Calculated properties

r2SCAN meta-GGA predicts that YScCu2Zn2P4 [P3m1] has a K_0 of 102 GPa.
r2SCAN meta-GGA predicts that Al4GeP3 [P-43m] has a modulus of rigidity (G) of 7 GPa and a modulus of elasticity of 20 GPa.